With r2SCAN+rVV10, we obtain for an M-phase (P21/c) HfO2 (011) film with 8 layers of metal ions and vacuum on both sides (ε_xx = ε_yy = +3%, clean slab) (remark: not checked against measurements) a cation interlayer distance d_1,2, counted from the surface and averaged over the two sides of the slab of 1.140 Å, a cation interlayer distance d_2,3, counted from the surface and averaged over the two sides of the slab of 2.291 Å, a cation interlayer distance d_3,4, counted from the surface and averaged over the two sides of the slab of 1.390 Å and a cation interlayer distance d_4,5, counted from the surface and averaged over the two sides of the slab of 2.174 Å.